1. amorphous InGaZnO4 (cooled at 270 K/ps), O atom (of a hydroxyl; neighbours Zn at 1.96 Å (which has 4 O), Zn at 1.99 Å (4 O), Zn at 2.16 Å (5 O); H at 0.990 Å; 0.99 Å from the defect) at an O vacancy holding two H (charge +2; as one H on metal and a hydroxyl; the missing O was bonded to 2 Ga and 1 Zn; nearest metals Ga at 1.8 Å, Zn at 1.9 Å, Ga at 2.4 Å, In at 2.8 Å and Zn at 3.6 Å): HSE06 on r2SCAN geometries (remark: such values missed their lab check; a learned potential made the glass; includes a lasting rearrangement of the glass) quadrupole coupling C_Q of ¹⁷O -4.58 MHz, field-gradient asymmetry η 0.43